Crystal & Space group & Case & Theory & Remark & Result \\
\hline
Au & - & substitutional Co, dopant: Co, 6.25% & WC & - & DOS within ~0.4 eV of EF 0.477 states/eV per atom; spin polarization near EF -38.46 %; net spin magnetization integrated over the cell 1.841 μB; maximum local spin moment 1.838 μB \\
ThGa2 & P6/mmm & Ta substituting for Th, 1 in 8 & r²SCAN+SOC & doubtful & DOS within ~0.4 eV of EF 0.354 states/eV per atom \\
rhombohedral Al1 In1 O6 Sc2 & #146 & - & revPBE & - & calculated bandgap energy 3.7 eV \\
orthorhombic Mn1 V3 & #65 & - & DFT (PBE) & - & E_f -0.1 eV/atom \\
Al6 Co1 & - & thin film exposing the (100) face, ~9 Å thick ({310} of the parent cubic lattice), outermost Al replaced by Ru & DFT (PBE) & doubtful & DOS within ~0.2 eV of EF 0.477 states/eV per atom \\
cubic F6 Na1 Rb1 Ti1(1 1 0) & #216 & t_film = 9.0 Å & HSE06 hybrid DFT & - & calculated bandgap energy 6.3 eV \\
trigonal ordered Ge0.25Si0.75 & #156 & neutral Si vacancy defect (site 7 of 9), 48-atom host supercell, Si-rich regime & r²SCAN+rVV10 & doubtful: it includes the strain energy of another functional's geometry & defect formation enthalpy ΔHf 3.4 eV \\
trigonal Co1 Cu2 Pt3 & #156 & Ir-on-Pt substitution (next to 3 Co and 9 Pt), dopant: Ir, 8.33% & DFT (PBEsol) & - & DOS within ~0.4 eV of EF 0.780 states/eV per atom; spin polarization near EF -28.24 %; net spin magnetization integrated over the cell 8.701 μB; maximum local spin moment 1.864 μB \\
rhombohedral Bi2Te3 & - & free-standing 2D crystal, 2L & r²SCAN+rVV10 & - & electron band mass 0.10 m_0 \\
BaSrTi2O6 & Fm-3m & - & r2SCAN meta-GGA & - & hole conductivity effective mass (directional harmonic mean) 1.175 m_0; highest Γ-point phonon frequency of the simulation cell 791.8 cm-1 \\
InGaSb2 & P3m1 & (11-20) surface, 4.5 Å film & HSE06 hybrid DFT & - & electron affinity χ 3.6 eV \\
trigonal Pt1 S2 Se2 Zr1 & #156 & As-on-S substitution (next to 3 Zr), 1-in-8 replacement & PET-MAD-S 1.6 (machine-learned potential) & doubtful: it includes the strain energy of another functional's geometry & energy of substitution 2.3 eV \\